Computed values

Ga2ZnMgSr [I-4m2], +1.5% biaxial strain in the (110) plane by PET-MAD-S 1.6 (machine-learned potential) (remark: without LO-TO splitting) → highest Γ-point phonon frequency 239 cm⁻¹
Ta2NbC2 [R-3m], on the lattice of NbV2C2 by r2SCAN (remark: without LO-TO splitting) → highest Γ-point phonon frequency 767 cm⁻¹
Na3Sr3P2Sb [P-62m] by PET-OMAD-S (machine-learned potential) (remark: without LO-TO splitting) → highest Γ-point phonon frequency 218 cm⁻¹
NbCo3Al2 [P4/mmm], at 10 GPa by HSEsol (remark: without LO-TO splitting) → highest Γ-point phonon frequency 435 cm⁻¹
Ga3La2Y [P4/mmm] by HSE06 (remark: without LO-TO splitting) → highest Γ-point phonon frequency 158 cm⁻¹
IrCaGe2 [R-3m] by HSE06 (remark: without LO-TO splitting) → highest Γ-point phonon frequency 221 cm⁻¹
HgSn2Pb2Se5 [Cm] by PBEsol (remark: without LO-TO splitting) → highest Γ-point phonon frequency 197 cm⁻¹
CsCl-type AlPd, +3.38% shear strain between [110] and [001] by r2SCAN (remark: without LO-TO splitting) → highest Γ-point phonon frequency 260 cm⁻¹
Lu2Cu2STe3 [C2], on the lattice of Cu2In2STe3 by r2SCAN (remark: without LO-TO splitting) → highest Γ-point phonon frequency 308 cm⁻¹
VTaCu6Te8 [P-4m2] by PET-OMat-S (machine-learned potential) (remark: without LO-TO splitting) → highest Γ-point phonon frequency 288 cm⁻¹
PdS2Cl6 [P-1], at 3 GPa by rVV10 (remark: without LO-TO splitting) → highest Γ-point phonon frequency 464 cm⁻¹
CuCo3Ti4 [Pmmm], +4.5% shear strain between [100] and [010] by EAM (force field) (remark: without LO-TO splitting) → highest Γ-point phonon frequency 314 cm⁻¹